First-principles data

Task: estimate the DFT (PBE) result for a (110) slab of CsCl-type cesium hydride in Pm-3m, cubic (8.2 Å thick).
Answer: electron affinity (EA) 0.79 eV

Q: What does HSE06@PBE give for a (11-20) slab of CuPt-type InGaP2 (8.0 Å thick)?
A: The electron affinity (EA) is 3.74 eV.